Calculated properties

Within PBEsol, tetragonal UBiTe (No. 129) is found to have a unit cell dimension a of 4.350 Å and a length of lattice vector c of 8.918 Å. In the lab, it shows a = 4.434, c = 9.157 Å (ZrSiS type). ZrMnGe (I4/mmm) was studied in r2SCAN, where its unit cell dimension a equals 3.850 Å, its length of lattice vector c equals 14.21 Å, its density equals 6.900 g/cc, its mean NN distance equals 2.699 Å and its closest atom–atom distance equals 2.650 Å. Within r2SCAN, Nb incorporated on the Ta sublattice (Nb(Ta)) in tetragonal TaW6Mo (No. 123) (1-in-4 replacement) is found to have a unit cell dimension a of 4.497 Å, a length of lattice vector c of 6.362 Å, an average of the 8 shortest interatomic distances from the doping site of 2.762 Å and a relative change in volume per atom of 0.011 %. Within r2SCAN, GaB2As2Sb (Imm2) is found to have a unit cell dimension a of 3.641 Å, a cell parameter along the b axis of 11.19 Å, a length of lattice vector c of 5.258 Å, a density of 5.629 g/cc, a mean NN distance of 2.178 Å and a closest atom–atom distance of 2.086 Å. P substituting for S (site 2 of 3) in TiMn2S6 (P-3m1) (1 in 24) was studied in rVV10, where its unit cell dimension a equals 3.407 Å, its length of lattice vector c equals 16.45 Å, its average of the 3 shortest interatomic distances from the doping site equals 2.368 Å and its relative change in volume per atom equals -1.030 %. Within r2SCAN, V substituting for Ni (site 1 of 2) in La4Ni3O8 (I4/mmm) (1 in 6) is found to have a unit cell dimension a of 3.975 Å, a length of lattice vector c of 26.22 Å, an average of the 4 shortest interatomic distances from the doping site of 1.958 Å and a relative change in volume per atom of 1.937 %. Mn incorporated on the Hg sublattice (Mn(Hg)) in wurtzite-stannite Cu2HgSiS4 (1-in-4 replacement) was studied in HSE06, where its unit cell dimension a equals 7.608 Å, its cell parameter along the b axis equals 6.503 Å, its length of lattice vector c equals 6.268 Å, its average of the 4 shortest interatomic distances from the doping site equals 2.465 Å and its relative change in volume per atom equals -0.824 %. Within r2SCAN, Bi substituting for Se (next to 5 Ag and 1 Te) in Ag4TeSe5 (I4/m) (1 in 15) is found to have a unit cell dimension a of 8.929 Å, a length of lattice vector c of 5.630 Å, an average of the 6 shortest interatomic distances from the doping site of 2.959 Å and a relative change in volume per atom of 2.710 %. Within r2SCAN, Ni incorporated on the Co sublattice (Ni(Co)) (next to 12 Co) in hexagonal Co3Zn (No. 187) (3.7% Ni substitution) is found to have a unit cell dimension a of 2.527 Å, a length of lattice vector c of 8.201 Å, an average of the 12 shortest interatomic distances from the doping site of 2.491 Å and a relative change in volume per atom of -0.040 %. Bi incorporated on the Sn sublattice (Bi(Sn)) (5-fold site) in monoclinic ZrSnS2Se2 (No. 8) (1-in-4 replacement) was studied in r2SCAN, where its unit cell dimension a equals 13.55 Å, its cell parameter along the b axis equals 7.495 Å, its length of lattice vector c equals 7.562 Å, its average of the 5 shortest interatomic distances from the doping site equals 2.797 Å and its relative change in volume per atom equals 2.198 %. Within r2SCAN, S incorporated on the Ge sublattice (S(Ge)) in antifluorite magnesium germanide (No. 225) (6.25% S substitution) is found to have a unit cell dimension a of 6.359 Å, an average of the 8 shortest interatomic distances from the doping site of 2.846 Å and a relative change in volume per atom of -0.364 %. Within PBEsol, cubic Fe2AlGe (No. 225) is found to have a unit cell dimension a of 5.655 Å. Within r2SCAN, Pb substituting for In (site 1 of 2) in Sc12In3Sn (P4/mmm) (1 in 6) is found to have a unit cell dimension a of 4.525 Å, a length of lattice vector c of 18.10 Å, an average of the 12 shortest interatomic distances from the doping site of 3.219 Å and a relative change in volume per atom of 0.231 %. Within r2SCAN, monoclinic ZrMoO5 (No. 15) is found to have a unit cell dimension a of 8.260 Å, a cell parameter along the b axis of 8.181 Å, a length of lattice vector c of 7.812 Å and a lattice angle β of the conventional cell of 119.0 °. tetragonal CaAg2GeSi (No. 107) was studied in PBEsol, where its unit cell dimension a equals 4.251 Å, its length of lattice vector c equals 10.60 Å, its density equals 6.183 g/cc, its mean NN distance equals 2.597 Å and its closest atom–atom distance equals 2.340 Å. Cd2HgAsI3 (Pm) was studied in r2SCAN, where its unit cell dimension a equals 7.518 Å, its cell parameter along the b axis equals 4.606 Å and its length of lattice vector c equals 7.877 Å.